DFT results

Calculations on the reaction O-H* + MoCl5 → O-MoCl4* + HCl at a full inhibitor layer of benzotriazole (bound by benzotriazole + OH* → C6H4N3* + H2O; 3.6 per nm²), less one molecule per cell, on a-Al2O3 slab with 7.2 surface OH per nm² (A = 1.11 nm², P = 10 Pa) with transition-state theory on HSE06-D3(BJ)//r²SCAN+rVV10 (remark: not checked against measurements; from a constrained structure, not a true saddle; one patch of a glass that a learned potential made; the slab has a lower form; the true top may be higher; with estimated vibrations) yield a log10 of the site-normalized net reaction rate in s⁻¹ at 250 °C, with competing channels neglected of 1.8, a log10 of the site-normalized net reaction rate in s⁻¹ at 400 °C, with competing channels neglected of 1.0 and a log10 of the site-normalized net reaction rate in s⁻¹ at 550 °C, with competing channels neglected of 0.4.
Calculations on the etch step (*Ge)SiF3 → *GeF + SiF2(g) (SiF2 leaving; once the site has reacted with 2 F2; Ge in place of two of the site's Si neighbours) on Si(100)-(2×1) surface with every surface dimer terminated by one F per atom (lateral cell area of 1.18 nm²) with r²SCAN+rVV10 (remark: other bonds change too; the saddle covers only part of the step) yield a ZPE correction to E_a of -0.07 eV.
Calculations on the reaction O-H* + Hf(MeCp)2Me(OMe) → O-Hf(MeCp)2Me* + MeOH (Hf(MeCp)2Me(OMe) = methoxo(methyl)bis(methylcyclopentadienyl)hafnium) on a-TiO2 slab with 4.1 surface OH per nm² (A = 1.46 nm², P = 10 Pa) with transition-state theory on optB88-vdW//r²SCAN+rVV10 (remark: r2SCAN+rVV10 missed its lab check on sticking probabilities; one patch of a glass that a learned potential made; with estimated vibrations) yield a log10 of the site-normalized net reaction rate in s⁻¹ at 150 °C, with competing channels neglected of 4.1, a log10 of the site-normalized net reaction rate in s⁻¹ at 250 °C, with competing channels neglected of 4.1, a log10 of the site-normalized net reaction rate in s⁻¹ at 350 °C, with competing channels neglected of 4.0 and a log10 of the site-normalized net reaction rate in s⁻¹ at 450 °C, with competing channels neglected of 4.0.
With DD-PBE0, we obtain for interstitial H in amorphous Ga-Zn-O with an Ga/Zn atomic ratio of 2/1 (sample mean, E_F at the conduction-band edge, referenced to ½H2) (remark: a learned potential made the glass; not checked against measurements) a formation energy at the most stable site in charge state +1 of 0.18 eV and a formation energy of the charge -1 defect at its most stable site, with only hydrides counted in the -1 state of -0.51 eV.